DFT results

formula & method & remark & result \\
\hline
Si diffusion along the Σ9 (114)[1-10] symmetric tilt grain boundary in bcc W & DFT-r2SCAN & this method missed its lab check & energy difference between substitutional Si and the most stable state of Si there 0.00 eV; relative energy of the substitutional Si–vacancy pair on W sites, referenced to the most stable Si state there 1.86 eV; relative energy of the Si interstitial or interstitialcy, referenced to the most stable Si state there 0.55 eV \\
volume diffusion of Si in fcc Rh & RPBE & the same calculation in r2SCAN missed its lab check & energy difference between substitutional Si and the most stable state of Si there 0.00 eV; relative energy of the substitutional Si–vacancy pair on Rh sites, referenced to the most stable Si state there 1.59 eV \\